Formula, Space group, Case, Functional, Remark, Result
monoclinic NbPt2Se2STe3, Cm, -, r²SCAN+rVV10, -, formation enthalpy -0.46 eV/atom
tetragonal NpAsS(100) surface, P4/nmm, 7.6 Å thick film, DFT (PBEsol), -, E_surf 1.30 J m⁻²
monoclinic Sr2ZnGeN(010) surface, P21/m, 7.5 Å thick film, HISS, doubtful, "computed direct gap E_g,dir 0.303 eV"
rhombohedral Ta2Nb2V3C7, R-3m, -, HSE03, -, DOS within ~0.4 eV of E_F 0.372 states/eV per atom
triclinic Ca7Mg2SN5, P1, two dopants in close proximity, MS1, doubtful: it includes the strain energy of another functional's geometry, defect pairing energy (negative when pairing is favourable) 0.493 eV
monoclinic NaLiPb2S3, Cm, -, LAK, doubtful: it includes the strain energy of another functional's geometry, "E_mix (ref. Na2Pb2S3 and Li2Pb2S3, both C2/m) 15.06 meV per atom"
trigonal ordered GaP0.75Sb0.25, P3m1, "neutral P vacancy defect (site 3 of 3), 32-site supercell, all Δμ = 0 relative to the elemental phases", DFT (PBEsol), -, formation energy 2.83 eV
tetragonal Sr2Pd3CuZn4, P-4m2, -, optB88-vdW, doubtful: it includes the strain energy of another functional's geometry, formation enthalpy -0.51 eV/atom
tetragonal YRuZn2, I4/mmm, "Al on the Zn site, 1/16 substitution", HSE06 hybrid DFT, -, DOS within ~0.4 eV of E_F 0.285 states/eV per atom
monoclinic FeCoP4, P2/m, "neutral Co vacancy defect, periodic cell with 24 atoms", WC, -, DOS within ~0.4 eV of E_F 0.379 states/eV per atom; near-E_F spin polarization 6.78 %; total magnetization of the cell 0.602 μB; largest atomic spin magnetic moment 0.156 μB
Ti2SiGe3, C222, "Al substituting for Si, 1 in 6", r²SCAN+SOC, -, DOS within ~0.4 eV of E_F 0.385 states/eV per atom
orthorhombic Al4CO4, Cmc21, "Ag on the Al site (site 1 of 3), 1/24 substitution", HSE06 hybrid DFT, -, computed largest spacing between adjacent energy levels near the Fermi level 3.302 eV; computed E_gap (HOMO-LUMO) 1.525 eV
orthorhombic ZrNb2VN4(100) surface, Imm2, 7.4 Å thick film, HSE06 hybrid DFT, -, workfunction 3.69 eV
Ca2LaCu4Si4, Immm, "neutral Cu vacancy (3-fold site), 33-atom cell", HSE06 hybrid DFT, -, DOS within ~0.4 eV of E_F 0.353 states/eV per atom
rhombohedral VMo6, R-3m, -, SevenNet-l3i5 (machine-learned potential), -, Voigt–Reuss–Hill shear modulus 40.42 GPa; Young's modulus (Voigt–Reuss–Hill average) 115.2 GPa; elastic tensor component C11 307.7 GPa; elastic tensor component C12 228.4 GPa; elastic tensor component C13 235.6 GPa; elastic tensor component C33 300.2 GPa
SrNiSe2, Cmcm, -, PBEsol+DMFT, -, max. long-lived d moment (PM state) 0.136 μB; largest equal-time local magnetic moment of any d shell 0.963 μB; quasiparticle mass enhancement factor m*/m_b 1.476